Computed values

cubic MgY3C (magnesium yttrium carbide) (space group Pm-3m) | LDA | cell volume per atom: 23.3 Å³/atom